Computed values

[r²SCAN+rVV10] monoclinic Cu2HgSnTe2Se2 in C2: rms atomic displacement of copper per Cartesian direction at 298 K = 0.142 Å, rms atomic displacement of mercury per Cartesian direction at 298 K = 0.157 Å, rms atomic displacement of tin per Cartesian direction at 298 K = 0.110 Å, rms atomic displacement of tellurium per Cartesian direction at 298 K = 0.115 Å, rms atomic displacement of selenium per Cartesian direction at 298 K = 0.116 Å